DD-r²SCANH+SOC gives BiMgCaCl (R-3m, no. 166) a calculated min. direct gap of 1.996 eV.
MACE-MPA-0 (machine-learned potential) predicts that Rh2CuAl (P4/mmm) has a compression modulus of 189 GPa.
MACE-MPA-0 (machine-learned potential) gives AlInNb4C2 (P-6m2, no. 187) a compression modulus of 156 GPa.
r²SCAN+D3(BJ)-ATM gives BiLa3O6 (R-3, no. 148) a V/N of 18.0 Å^3/atom.
r2SCAN predicts that PbSnSSe (R3m) (-0.8% uniaxial strain along [1-100]) has a V/N of 27.1 Å^3/atom.
TASK gives SiAsN (P213) a hole effective mass mh* harmonically averaged over directions of 0.355 m_e.
PBEsol gives Bi2SnZn (R3m, no. 160) a lowest zone-centre optic mode frequency (negative when imaginary) of 23.61 cm-1.
r2SCAN gives Ag2LaAl (R-3m, no. 166) a V/N of 22.9 Å^3/atom.
r2SCAN gives CuCo3Pt2 (P2/m) a net magnetization of 1.13 μB per atom.
DD-RSH-CAM gives MgBi2HfO6 (R3) (+4.5% shear strain between [11-20] and [0001]) (remark: doubtful: the k-points may have missed a band edge, or a crossing of bands) a calculated VBM–CBM gap of 5.19 eV.
PBEsol gives In5P2As2Sb (Cm) (-0.8% uniaxial strain along [100]) a lowest zone-centre optic mode frequency (negative when imaginary) of 38.17 cm-1.
PBEsol predicts that AgCu3Mg4Sb4 (P-43m, no. 215) has a compression modulus of 73 GPa.
RS-DDH predicts that Al2GaBP4 (Pmm2, no. 25) (at 1.5 GPa) has a calculated VBM–CBM gap of 1.56 eV.
Stillinger-Weber (force field) gives ordered Hg0.5Zn0.5Se (P3m1, no. 156) a V/N of 25.3 Å^3/atom.
PBEsol gives Sn2Fe3Nb2 (R3m, no. 160) (on the lattice of Nb2Ru3Sn2) (remark: without LO-TO splitting) a highest Γ-point phonon frequency of 241 cm-1.
PBEsol predicts that InBiAu2Cu (P3m1, no. 156) has a lowest zone-centre optic mode frequency (negative when imaginary) of 42.24 cm-1.